DFT results

Q: What does the Bethe-Salpeter equation (on r²SCAN's bands) give for Na2TiSe2S [Pmmn, orthorhombic]?
A: The Bethe-Salpeter binding energy E_b of the first singlet exciton is 0.449 eV, the first bright exciton energy above S_1 is 2 meV, the energy of the first non-dark singlet exciton relative to the lowest singlet is 2 meV, the total oscillator strength of the lowest bright exciton is 1.62 per nm³, the first bright exciton's oscillator strength in its most strongly absorbed polarisation is 4.9 per nm³ and the singlet–triplet exchange splitting of the lowest exciton is 68.0 meV.

Task: estimate the the Bethe-Salpeter equation (on r²SCAN's bands) result for NaAcS2 [I4_1/amd, tetragonal].
Answer: Bethe-Salpeter binding energy E_b of the first singlet exciton 0.388 eV, first bright exciton energy above S_1 0.000 meV, energy of the first non-dark singlet exciton relative to the lowest singlet 0.000 meV, total oscillator strength of the lowest bright exciton 0.22 per nm³ and first bright exciton's oscillator strength in its most strongly absorbed polarisation 0.7 per nm³

Q: What does the Bethe-Salpeter equation (on r²SCAN's bands) give for Cs3RhCl2F4 [I4/m, tetragonal]?
A: The Bethe-Salpeter binding energy E_b of the first singlet exciton is 3.265 eV, the energy of the first non-dark singlet exciton relative to the lowest singlet is 2890 meV and the singlet–triplet exchange splitting of the lowest exciton is 577.7 meV.

Task: estimate the the Bethe-Salpeter equation (on r²SCAN's bands) result for PdBrCl [P2_1, monoclinic].
Answer: Bethe-Salpeter binding energy E_b of the first singlet exciton 0.436 eV and singlet–triplet exchange splitting of the lowest exciton 350.7 meV

Task: estimate the the Bethe-Salpeter equation (on r²SCAN's bands) result for KAgO [Ibam].
Answer: Bethe-Salpeter binding energy E_b of the first singlet exciton 0.480 eV and singlet–triplet exchange splitting of the lowest exciton 204.6 meV

Q: What does the Bethe-Salpeter equation (on r²SCAN's bands) give for YScCF2 [P3m1, trigonal]?
A: The Bethe-Salpeter binding energy E_b of the first singlet exciton is 0.312 eV, the first bright exciton energy above S_1 is 10 meV, the total oscillator strength of the lowest bright exciton is 3.83 per nm³, the first bright exciton's oscillator strength in its most strongly absorbed polarisation is 5.7 per nm³ and the singlet–triplet exchange splitting of the lowest exciton is 62.3 meV.

Q: What does the Bethe-Salpeter equation (on r²SCAN's bands) give for TiGe2TeF6 [Amm2]?
A: The Bethe-Salpeter binding energy E_b of the first singlet exciton is 0.347 eV and the singlet–triplet exchange splitting of the lowest exciton is 8.0 meV.

Task: estimate the the Bethe-Salpeter equation (on r²SCAN's bands) result for antifluorite K2O [Fm-3m] (gap: G0W0).
Answer: Bethe-Salpeter binding energy E_b of the first singlet exciton 0.761 eV, first bright exciton energy above S_1 0.000 meV, energy of the first non-dark singlet exciton relative to the lowest singlet 0.000 meV, total oscillator strength of the lowest bright exciton 2.91 per nm³ and first bright exciton's oscillator strength in its most strongly absorbed polarisation 2.9 per nm³

Q: What does the Bethe-Salpeter equation (on r²SCAN's bands) give for ScOCl [Cmcm, orthorhombic]?
A: The Bethe-Salpeter binding energy E_b of the first singlet exciton is 1.183 eV, the first bright exciton energy above S_1 is 11 meV, the energy of the first non-dark singlet exciton relative to the lowest singlet is 11 meV, the total oscillator strength of the lowest bright exciton is 1.87 per nm³, the first bright exciton's oscillator strength in its most strongly absorbed polarisation is 5.6 per nm³ and the singlet–triplet exchange splitting of the lowest exciton is 126.7 meV.